Computed values

| formula | symmetry | system | expt. | method | remark | computed band-gap energy [eV] |
|---|---|---|---|---|---|---|
| cinnabar CdTe | - | +4.5% [11-20]/[1-100] shear strain | unstrained CdTe (phase not stated): band gap = 1.5 eV (bulk crystal) | B3PW91 | doubtful | 1.2 |
| Cs2CeCl6 | P-3m1, trigonal | - | - | HSE06 | - | 3.4 |
| FeCo3Pd3 | Imm2, orthorhombic | - | - | r2SCAN | doubtful: it relaxed to a cell whose proportions differ from the given one's by over 8% | 0.0 |
| ZnCdHg4S2Se4 | Cm, monoclinic | +4.5% isotropic strain within the (100) plane | - | PBEsol | - | 0.0 |
| CoNiAgSb4 | C2/m, monoclinic | - | - | PBEsol+DMFT | - | 0.0 |
| WOBr4 | I4, tetragonal | -2.25% (001) biaxial strain, out-of-plane dimension fixed | - | HSE06 | - | 1.7 |
| WInO4 | P-3m1, trigonal | - | - | optB88-vdW | - | 4.2 |
| SiC | P3m1, trigonal | +1.5% [11-20]/[0001] shear strain | unstrained SiC (4H, P63mc): band gap = 3.25 eV (298 K) | SCAN0 | - | 3.5 |
| Ba3SrTaNbO9 | P3m1, trigonal | +2% isotropic strain within the (0001) plane | - | GW (G0W0 from HSE06) | - | 5.1 |
| ScCuOSe | R-3m | - | - | r2SCAN | - | 1.0 |
| SiSe2 | P-3m1, trigonal | - | SiSe2 (phase not stated): band gap = 2.4 eV | HSE06+D3(BJ) | - | 1.1 |
| MgC2 | P42/mnm, tetragonal | +3% (100) biaxial strain, out-of-plane dimension fixed | - | r2SCANh | - | 3.9 |
| NbTiN | P4/nmm | - | - | HSE06 | - | 0.0 |
| Pd8Cu | I4/mmm | - | - | HSE06 | - | 0.0 |
| AcOH | R-3m | - | - | r2SCAN+SOC | - | 3.6 |
| RbPbBi | P63mc, hexagonal | - | - | B3PW91 | - | 0.8 |